First-principles data

CsSrBr3 in Pnma, -2.25% uniaxial strain along [010] / DFT (PBE) / mean electron mass 0.34 electron masses
monoclinic HfZrTi2O8 in No. 8 / GLLB-SC (remark: doubtful) / mean electron mass 2.85 electron masses